Within DFT-r2SCAN, Dy2Co3Ga9 in Cmcm is found to have an average Bader volume per Dy atom of 15.9 Å³, an average Bader volume per Co atom of 14.2 Å³ and an average Bader volume per Ga atom of 15.6 Å³.
Within DFT-r2SCAN, BaNiNp2S4 in Cmcm, No. 63 is found to have an average Bader volume per Ba atom of 26.0 Å³, an average Bader volume per Ni atom of 13.7 Å³, an average Bader volume per Np atom of 20.7 Å³ and an average Bader volume per S atom of 26.3 Å³.
Within DFT-r2SCAN, YScAs2 in P4/mmm, No. 123 is found to have an average Bader volume per Y atom of 14.8 Å³, an average Bader volume per Sc atom of 11.9 Å³ and an average Bader volume per As atom of 32.2 Å³.
Within DFT-r2SCAN, TiNiH3 in Cmcm, No. 63 is found to have an average Bader volume per Ti atom of 9.1 Å³, an average Bader volume per Ni atom of 11.5 Å³ and an average Bader volume per H atom of 4.5 Å³.
Within r²SCAN+rVV10, BaLaAg2Sb2 in P-3m1, No. 164 is found to have an average Bader volume per Ba atom of 28.8 Å³, an average Bader volume per La atom of 23.8 Å³, an average Bader volume per Ag atom of 24.7 Å³ and an average Bader volume per Sb atom of 35.8 Å³.
DyMnSi in Pnma, No. 62 was studied in DFT-r2SCAN, where its average Bader volume per Dy atom equals 17.0 Å³, its average Bader volume per Mn atom equals 15.7 Å³ and its average Bader volume per Si atom equals 24.1 Å³.
Within DFT-r2SCAN, Sc4NiGa12 in Im-3m, No. 229 is found to have an average Bader volume per Sc atom of 11.6 Å³, an average Bader volume per Ni atom of 14.4 Å³ and an average Bader volume per Ga atom of 18.4 Å³.
Within DFT-r2SCAN, Cu2Ge in P4/nmm, No. 129 is found to have an average Bader volume per Cu atom of 12.0 Å³ and an average Bader volume per Ge atom of 16.6 Å³.
C4H10Cl4S2Te in P21 was studied in r²SCAN+rVV10, where its average Bader volume per C atom equals 9.8 Å³, its average Bader volume per H atom equals 6.0 Å³, its average Bader volume per Te atom equals 18.5 Å³, its average Bader volume per S atom equals 22.3 Å³ and its average Bader volume per Cl atom equals 33.1 Å³.
Cd2(PO4)(OH) in P-1, No. 2 was studied in DFT-r2SCAN, where its average Bader volume per Cd atom equals 16.2 Å³, its average Bader volume per H atom equals 2.4 Å³, its average Bader volume per P atom equals 2.8 Å³ and its average Bader volume per O atom equals 15.5 Å³.
Within DFT-r2SCAN, BaPd2Ge2 in P4/nmm, No. 129 is found to have an average Bader volume per Ba atom of 24.5 Å³, an average Bader volume per Pd atom of 21.4 Å³ and an average Bader volume per Ge atom of 19.3 Å³.
CaAlC in R-3m, No. 166 was studied in r²SCAN+rVV10, where its average Bader volume per Ca atom equals 16.6 Å³, its average Bader volume per Al atom equals 4.9 Å³ and its average Bader volume per C atom equals 22.2 Å³.